Calculated properties

Compound  System  Theory  Remark  Result
interstitial O near the interface of amorphous Al2O3 on amorphous InGa3Zn2O8  2.2 Å into the amorphous InGa3Zn2O8 from interface 1, bonded to 1 Al + 1 In + 1 Zn at charge +2, bonded to 2 Al + 1 Ga + 1 Zn at charge -2  HISS  one site in one model; includes a wider rearrangement of the stack; the defect moves or rebonds away from this site; not converged with the cell's size; its depth differs with its charge; the same calculation in HSE06 missed its lab check  thermodynamic transition level ε(0/-2) relative to the valence band maximum of amorphous InGa₃Zn₂O₈ 2.80 eV
In on Hf's site near the interface of amorphous HfO2 on amorphous InGa3Zn2O8  5.7 Å into the amorphous HfO2 from interface 2, at a site bonded to 7 O  TASK  one site in one model; a metastable level in HSE06; the glass itself may hold the carrier; involves a charge at which the stack's own anions bond to each other; not converged with the cell's size; the same calculation in HSE06 missed its lab check  thermodynamic transition level ε(+1/0) relative to the valence band maximum of amorphous InGa₃Zn₂O₈ 0.44 eV